| Compound | Symmetry | Method | Result |
|---|---|---|---|
| VTiC₂ | R3m | PBEsol | heat of formation -0.53 eV atom⁻¹ |
| Ba₆STeSe₄ | C2/m | r2SCAN | ε(0) 12.9 |
| Zr2PdAu | P4/mmm | EAM (force field) | volume per atom 20.4 Å3/atom |
| AgCuMo₆ | Pm-3 | HSE06 | heat of formation 0.39 eV atom⁻¹ |
| Al₃In₃P₂Sb₄ | P3m1 | HSE06 | bulk elastic modulus 57 GPa |
| PdZrSi₂ | R-3m | HSE06 | Debye temperature from elastic constants 389.1 K |
| Pb₄SrSeS₄ | Imm2 | MACE-MPA-0 (machine-learned potential) | Voigt–Reuss–Hill shear modulus 23.99 GPa; E_Hill 61.61 GPa; maximum zone-centre vibrational frequency of the computational cell 249.1 1/cm; enthalpy of mixing ΔH_mix from the Immm end members SrPb₄Se₅ and SrPb₄S₅ -2.628 meV atom⁻¹; Poisson's ratio from the Hill-averaged bulk and shear moduli 0.284; longitudinal sound speed in the polycrystalline material 3.455 km s⁻¹ |
| ZnCuAuZr | F-43m | r2SCAN | volume per atom 16.3 Å3/atom |